AlCo4Nb in F-43m, No. 216, Ge replacing Al, 1-in-4 replacement
functional: DFT (r2SCAN)
DOS within ~0.4 eV of EF: 0.955 states/eV per atom
spin polarization near the Fermi level: -54.82 %
net μ_spin per cell: 23.01 μ_B
maximum atom-resolved spin moment: 1.665 μ_B

Hf2ScYP4 in P2/m, No. 10, Sb replacing P (next to 3 Hf, 1 Sc and 2 Y), 1-in-16 replacement
functional: DFT (r2SCAN)
DOS within ~0.4 eV of EF: 0.327 states/eV per atom

MoW3Se3Te5 in Cm, No. 8, neutral Te-site vacancy (site 2 of 5), 24-atom cell, μi = μi(pure element)
functional: r2SCAN-L
remark: doubtful: it includes the strain energy of another functional's geometry
formation energy: 2.37 eV

AuCo4Ti in F-43m, No. 216, Nb replacing Ti, 1-in-4 replacement
functional: DFT (r2SCAN)
remark: doubtful: two programs disagree under PBEsol
net μ_spin per cell: 23.73 μ_B